DFT results

crystal & space group & system & method & remark & surface energy per unit area [J m⁻²] \\
\hline
Be2ZnSe3 & Cc & (010) surface, 11.3 Å film & optB86b-vdW & doubtful: it includes the strain energy of another functional's geometry & 0.6 \\
iron monosilicide & Pm-3m & (110) surface, 9.7 Å slab & rMS-RPBEl & doubtful: it includes the strain energy of another functional's geometry & 2.0 \\
IrAsTe & Pmn21 & (100) surface, 9.8 Å slab & PET-OMat-S+D3(BJ) (machine-learned potential) & - & 1.7 \\
ilmenite-type calcium stannate & - & (11-20) surface, 5.5 Å slab & PBEsol & - & 1.1 \\
Fe2Pd8Ag & C2/m & (100) surface, 6.6 Å slab & PBEsol & - & 2.1 \\
ZrInAl2 & I-4m2 & (100) surface, 8.0 Å slab & PET-MAD-S 1.6 (machine-learned potential) & - & 1.6 \\
SrAg5Se4 & Immm & (100) surface, 4.2 Å slab & PET-OMat-S (machine-learned potential) & - & 0.2 \\
TaWN & P31m & (10-10) surface, 18.0 Å slab & MACE-MPA-0 (machine-learned potential) & - & 2.3 \\